DFT results

Formula  System  Functional  Remark  O 1s core-level shift (CLS) from the mean O binding energy in the pristine film [eV]
amorphous multicomponent oxide with In, Ga and Zn cations in a mole ratio of 3:1:1  O atom (neighbours Ga at 1.88 Å (which has 5 O), Zn at 1.95 Å (4 O), In at 2.11 Å (6 O); 2.21 Å from the defect) at an O vacancy (charge +2; the missing O was bonded to 1 In and 2 Ga; nearest metals Ga at 2.1 Å, Ga at 2.2 Å, In at 2.8 Å, In at 3.4 Å and In at 3.5 Å)  LAK ΔSCF on r2SCAN geometries  not checked against measurements; a learned potential made the glass; without the cell's charged background, about 0.2 eV higher per unit of positive charge  -0.09